Computed values

formula & case & method & remark & result \\
\hline
polar orthorhombic (Pca21) Hf$_{0.25}$Zr$_{0.75}$O$_{2}$ with Gd on 6.25% of the cation sites and compensating vacancies on 1.56% of the O sites & stress-free, one quasi-random Zr23Hf7Gd2O63 cell, single domain, axis 1 the long one and 3 along the polarization as counted from fluorite & LDA & not checked against measurements & elastic stiffness C$_{11}$ 385 GPa; elastic stiffness C$_{22}$ 379 GPa; elastic stiffness C$_{33}$ 367 GPa; elastic stiffness C$_{23}$ 130 GPa; elastic stiffness C$_{13}$ 130 GPa; elastic stiffness C$_{12}$ 162 GPa \\
Pca2₁ HfO$_{2}$ with 3.12% Y on cation sites and 1.56% F on anion sites & stress-free, one quasi-random Hf31YO63F cell, single domain, axis 1 the long one and 3 along the polarization as counted from fluorite & r²SCAN+rVV10 & not checked against measurements & elastic stiffness C$_{11}$ 404 GPa; elastic stiffness C$_{22}$ 413 GPa; elastic stiffness C$_{33}$ 401 GPa; elastic stiffness C$_{23}$ 134 GPa; elastic stiffness C$_{13}$ 119 GPa; elastic stiffness C$_{12}$ 156 GPa \\
wurtzite Zn$_{0.67}$Mg$_{0.33}$O:Si with 2.08% cation-site substitution and 2.08% of cation sites vacant for charge compensation & stress-free, one quasi-random Zn30Mg16SiO48 cell, single domain & r2SCAN & not checked against measurements & elastic stiffness C$_{11}$ 188 GPa; elastic stiffness C$_{12}$ 106 GPa; elastic stiffness C$_{13}$ 96 GPa; elastic stiffness C$_{33}$ 181 GPa; elastic stiffness C$_{44}$ 42 GPa \\
Ca,W-codoped polar orthorhombic HfO$_{2}$ (Pca2₁) with 3.12% Ca and 3.12% W on the cation sites & stress-free, one quasi-random Hf30CaWO64 cell, single domain, axis 1 the long one and 3 along the polarization as counted from fluorite & r2SCAN & not checked against measurements & elastic stiffness C$_{11}$ 345 GPa; elastic stiffness C$_{22}$ 399 GPa; elastic stiffness C$_{33}$ 391 GPa; elastic stiffness C$_{23}$ 127 GPa; elastic stiffness C$_{13}$ 98 GPa; elastic stiffness C$_{12}$ 131 GPa \\
Ca,W-codoped polar orthorhombic ZrO$_{2}$ (Pca2₁) with 3.12% Ca and 3.12% W on the cation sites & stress-free, one quasi-random Zr30CaWO64 cell, single domain, axis 1 the long one and 3 along the polarization as counted from fluorite & PBEsol & not checked against measurements & elastic stiffness C$_{11}$ 338 GPa; elastic stiffness C$_{22}$ 361 GPa; elastic stiffness C$_{33}$ 349 GPa; elastic stiffness C$_{23}$ 121 GPa; elastic stiffness C$_{13}$ 103 GPa; elastic stiffness C$_{12}$ 134 GPa \\
wurtzite GaN with Be on 4.17% of the cation sites and Ge on 4.17% of the cation sites & stress-free, one quasi-random Ga44Be2Ge2N48 cell, single domain & HSE06 & not checked against measurements & elastic stiffness C$_{11}$ 369 GPa; elastic stiffness C$_{12}$ 132 GPa; elastic stiffness C$_{13}$ 96 GPa; elastic stiffness C$_{33}$ 402 GPa; elastic stiffness C$_{44}$ 101 GPa \\
Hf$_{0.25}$Zr$_{0.75}$O$_{2}$:Si (Pca2₁, Si on 3.12% of cation sites) & stress-free, one quasi-random Zr24Hf7SiO64 cell, single domain, axis 1 the long one and 3 along the polarization as counted from fluorite & r2SCAN & not checked against measurements & elastic stiffness C$_{11}$ 313 GPa; elastic stiffness C$_{22}$ 375 GPa; elastic stiffness C$_{33}$ 380 GPa; elastic stiffness C$_{23}$ 125 GPa; elastic stiffness C$_{13}$ 92 GPa; elastic stiffness C$_{12}$ 117 GPa \\
La,W-codoped polar orthorhombic ZrO$_{2}$ (Pca2₁) with 12.5% La and 6.25% W on the cation sites & stress-free, one quasi-random Zr26La4W2O64 cell, single domain, axis 1 the long one and 3 along the polarization as counted from fluorite & HSE06 & not checked against measurements & elastic stiffness C$_{11}$ 204 GPa; elastic stiffness C$_{22}$ 323 GPa; elastic stiffness C$_{33}$ 322 GPa; elastic stiffness C$_{23}$ 119 GPa; elastic stiffness C$_{13}$ 55 GPa; elastic stiffness C$_{12}$ 91 GPa \\
polar orthorhombic (Pca21) HfO2 with La on 3.12% of the cation sites and H on 1.56% of the anion sites & stress-free, one quasi-random Hf31LaO63H cell, single domain, axis 1 the long one and 3 along the polarization as counted from fluorite & HSE06 & not checked against measurements & elastic stiffness C$_{11}$ 362 GPa; elastic stiffness C$_{22}$ 410 GPa; elastic stiffness C$_{33}$ 401 GPa; elastic stiffness C$_{23}$ 132 GPa; elastic stiffness C$_{13}$ 103 GPa; elastic stiffness C$_{12}$ 140 GPa \\
wurtzite GaN alloyed with Sr and Si at 25% and 25% of the cation sites, respectively & stress-free, one quasi-random Ga24Sr12Si12N48 cell, single domain & LDA & not checked against measurements & elastic stiffness C$_{11}$ 219 GPa; elastic stiffness C$_{12}$ 111 GPa; elastic stiffness C$_{13}$ 86 GPa; elastic stiffness C$_{33}$ 257 GPa; elastic stiffness C$_{44}$ 66 GPa \\
calcium-doped wurtzite ZnO (25% of cation sites) & (0001) film at -2% biaxial strain, one quasi-random Zn36Ca12O48 cell, single domain & r²SCAN+rVV10 & not checked against measurements & elastic stiffness C$_{11}$ 167 GPa; elastic stiffness C$_{12}$ 115 GPa; elastic stiffness C$_{13}$ 105 GPa; elastic stiffness C$_{33}$ 163 GPa; elastic stiffness C$_{44}$ 26 GPa \\
Ca,Ta-codoped polar orthorhombic HfO$_{2}$ (Pca2₁) with 3.12% Ca and 6.25% Ta on the cation sites & stress-free, one quasi-random Hf29Ta2CaO64 cell, single domain, axis 1 the long one and 3 along the polarization as counted from fluorite & PBEsol & not checked against measurements & elastic stiffness C$_{11}$ 380 GPa; elastic stiffness C$_{22}$ 390 GPa; elastic stiffness C$_{33}$ 379 GPa; elastic stiffness C$_{23}$ 129 GPa; elastic stiffness C$_{13}$ 116 GPa; elastic stiffness C$_{12}$ 149 GPa \\
polar orthorhombic (Pca21) ZrO2 with N on 1.56% of the anion sites and Cl on 1.56% of the anion sites & stress-free, Zr32O62NCl cell, single domain, axis 1 the long one and 3 along the polarization as counted from fluorite & PBEsol & not checked against measurements & elastic stiffness C$_{11}$ 360 GPa; elastic stiffness C$_{22}$ 365 GPa; elastic stiffness C$_{33}$ 355 GPa; elastic stiffness C$_{23}$ 122 GPa; elastic stiffness C$_{13}$ 107 GPa; elastic stiffness C$_{12}$ 142 GPa \\
wurtzite GaN with Fe on 4.17% of the cation sites & stress-free, one quasi-random Ga46Fe2N48 cell, single domain & r2SCAN & not checked against measurements & elastic stiffness C$_{11}$ 356 GPa; elastic stiffness C$_{12}$ 133 GPa; elastic stiffness C$_{13}$ 97 GPa; elastic stiffness C$_{33}$ 391 GPa; elastic stiffness C$_{44}$ 95 GPa \\
Pca2₁ Hf$_{0.5}$Zr$_{0.5}$O$_{2}$ with 3.12% Sc on cation sites and 1.56% F on anion sites & stress-free, one quasi-random Zr16Hf15ScO63F cell, single domain, axis 1 the long one and 3 along the polarization as counted from fluorite & r2SCAN & not checked against measurements & elastic stiffness C$_{11}$ 369 GPa; elastic stiffness C$_{22}$ 398 GPa; elastic stiffness C$_{33}$ 392 GPa; elastic stiffness C$_{23}$ 129 GPa; elastic stiffness C$_{13}$ 106 GPa; elastic stiffness C$_{12}$ 141 GPa \\
La,V-codoped polar orthorhombic Hf$_{0.5}$Zr$_{0.5}$O$_{2}$ (Pca2₁) with 9.38% La and 9.38% V on the cation sites & stress-free, one quasi-random Hf13Zr13La3V3O64 cell, single domain, axis 1 the long one and 3 along the polarization as counted from fluorite & r2SCAN & not checked against measurements; the polar phase is strongly distorted & elastic stiffness C$_{11}$ 140 GPa; elastic stiffness C$_{22}$ 269 GPa; elastic stiffness C$_{33}$ 276 GPa; elastic stiffness C$_{23}$ 81 GPa; elastic stiffness C$_{13}$ 17 GPa; elastic stiffness C$_{12}$ 43 GPa \\
wurtzite GaN with P on 8.33% of the anion sites & stress-free, Ga48P4N44 cell, single domain & HSE06 & not checked against measurements & elastic stiffness C$_{11}$ 335 GPa; elastic stiffness C$_{12}$ 123 GPa; elastic stiffness C$_{13}$ 89 GPa; elastic stiffness C$_{33}$ 373 GPa; elastic stiffness C$_{44}$ 92 GPa \\
Hf$_{0.5}$Zr$_{0.5}$O$_{2}$:Sn (Pca2₁, Sn on 6.25% of cation sites) & (111) film at -2% biaxial strain, one quasi-random Hf15Zr15Sn2O64 cell, single domain, axis 1 the long one and 3 along the polarization as counted from fluorite & r2SCAN & not checked against measurements & elastic stiffness C$_{11}$ 407 GPa; elastic stiffness C$_{22}$ 414 GPa; elastic stiffness C$_{33}$ 396 GPa; elastic stiffness C$_{23}$ 137 GPa; elastic stiffness C$_{13}$ 121 GPa; elastic stiffness C$_{12}$ 166 GPa \\
polar orthorhombic (Pca21) HfO2 with Ca on 6.25% of the cation sites and Nb on 12.5% of the cation sites & stress-free, one quasi-random Hf26Nb4Ca2O64 cell, single domain, axis 1 the long one and 3 along the polarization as counted from fluorite & PBEsol & not checked against measurements; linear only in small strains & elastic stiffness C$_{11}$ 342 GPa; elastic stiffness C$_{22}$ 376 GPa; elastic stiffness C$_{33}$ 374 GPa; elastic stiffness C$_{23}$ 128 GPa; elastic stiffness C$_{13}$ 113 GPa; elastic stiffness C$_{12}$ 134 GPa \\
Ca,W-codoped polar orthorhombic Hf$_{0.5}$Zr$_{0.5}$O$_{2}$ (Pca2₁) with 3.12% Ca and 3.12% W on the cation sites & stress-free, one quasi-random Hf15Zr15CaWO64 cell, single domain, axis 1 the long one and 3 along the polarization as counted from fluorite & r2SCAN & not checked against measurements & elastic stiffness C$_{11}$ 321 GPa; elastic stiffness C$_{22}$ 384 GPa; elastic stiffness C$_{33}$ 375 GPa; elastic stiffness C$_{23}$ 123 GPa; elastic stiffness C$_{13}$ 90 GPa; elastic stiffness C$_{12}$ 122 GPa \\
Ge,Ce-codoped polar orthorhombic ZrO$_{2}$ (Pca2₁) with 3.12% Ge and 3.12% Ce on the cation sites & stress-free, one quasi-random Zr30GeCeO64 cell, single domain, axis 1 the long one and 3 along the polarization as counted from fluorite & r²SCAN+rVV10 & not checked against measurements & elastic stiffness C$_{11}$ 342 GPa; elastic stiffness C$_{22}$ 378 GPa; elastic stiffness C$_{33}$ 374 GPa; elastic stiffness C$_{23}$ 128 GPa; elastic stiffness C$_{13}$ 105 GPa; elastic stiffness C$_{12}$ 134 GPa \\
charge-compensated Al/Ti co-doped polar orthorhombic Hf$_{0.5}$Zr$_{0.5}$O$_{2}$ (Pca2_1) with Al on 6.25% and Ti on 3.12% of cation sites and vacancies on 1.56% of O sites & stress-free, one quasi-random Zr15Hf14Al2TiO63 cell, single domain, axis 1 the long one and 3 along the polarization as counted from fluorite & HSE06 & not checked against measurements & elastic stiffness C$_{11}$ 273 GPa; elastic stiffness C$_{22}$ 394 GPa; elastic stiffness C$_{33}$ 397 GPa; elastic stiffness C$_{23}$ 132 GPa; elastic stiffness C$_{13}$ 78 GPa; elastic stiffness C$_{12}$ 113 GPa \\
charge-compensated La/Y co-doped polar orthorhombic HfO$_{2}$ (Pca2_1) with La on 3.12% and Y on 3.12% of cation sites and vacancies on 1.56% of O sites & stress-free, one quasi-random Hf30LaYO63 cell, single domain, axis 1 the long one and 3 along the polarization as counted from fluorite & r2SCAN & not checked against measurements & elastic stiffness C$_{11}$ 366 GPa; elastic stiffness C$_{22}$ 382 GPa; elastic stiffness C$_{33}$ 384 GPa; elastic stiffness C$_{23}$ 123 GPa; elastic stiffness C$_{13}$ 107 GPa; elastic stiffness C$_{12}$ 138 GPa \\
polar orthorhombic (Pca21) HfO2 with Y on 6.25% of the cation sites and H on 3.12% of the anion sites & stress-free, one quasi-random Hf30Y2O62H2 cell, single domain, axis 1 the long one and 3 along the polarization as counted from fluorite & r2SCAN & not checked against measurements & elastic stiffness C$_{11}$ 370 GPa; elastic stiffness C$_{22}$ 401 GPa; elastic stiffness C$_{33}$ 396 GPa; elastic stiffness C$_{23}$ 130 GPa; elastic stiffness C$_{13}$ 108 GPa; elastic stiffness C$_{12}$ 142 GPa \\